Calculated properties

| crystal | symmetry | system | theory | remark | result |
|---|---|---|---|---|---|
| cubic yttrium oxide | - | H-Si pair (Hᵢ–Si_Y), charge +1, spin 1/2, on the Y site with 6 O at a mean 2.28 Å, about C1 symmetry, nucleus: O with 1 Si at 1.66 Å and 3 Y at 2.37 to 2.68 Å, 1.66 Å from the atom with the most spin | r2SCAN on HSE06 geometries | this charge is never the stable one | oxygen-17 quadrupole coupling constant (QCC) -3.54 MHz; spin density integrated over the atom's Voronoi cell 0.050 electrons |
| monoclinic hafnium oxide | - | Zr-Y pair (ZrHf–YHf), charge +1, spin 1, about C1 symmetry, nucleus: O with 2 Hf at 2.15 to 2.17 Å and 1 Y at 2.37 Å, with the most spin | HSE06 hybrid DFT | - | spin-up minus spin-down p occupation in the atom's PAW sphere 0.645 electrons |
| (0001)-oriented hexagonal La₂O₃ with a hydroxylated surface carrying 10.0 OH sites per nm² | - | N atom (in C4H13N2OTi; bonded to 2 C and Ti; one of 2 alike) of the adsorbed product of the step O-Ti(NMe2)3* + H2O → O-Ti(NMe2)2(OH)* + HNMe2 (earlier: Ti(NMe2)4 binds at O-H and loses NMe2 as HNMe2), adsorbed at a surface density of 0.83 × 10¹⁴ per cm² | r2SCAN ΔSCF on r2SCAN+rVV10 geometries | its lab check passed, but had no case like this; one of several forms of this termination; the surface is metastable, as it has a lower form; the product may have lower forms; a little less sure, as it converged slowly | BE(N 1s) relative to E_vac of the surface prior to adsorption (single-line experimental calibration) 401.27 eV |
| cubic IrAl | Pm3̄m | Nb diffusion via vacancies, occupying the Al lattice site, associated with a missing Al atom | RPBE on r2SCAN geometries | not checked against measurements; may not be converged with the cell's size | vacancy–solute binding energy, positive for attraction 0.24 eV |